Formula, Symmetry, Case, Theory, Refractive index n at 589 nm (below the direct band gap), Birefringence at 589 nm (if below the direct band gap)
KInO2, R-3m, "gap: own, wavelength: 589, thickness: 500", "r2SCAN with independent particles and r2SCANh's gap, at 589 nm", 1.91, 0.081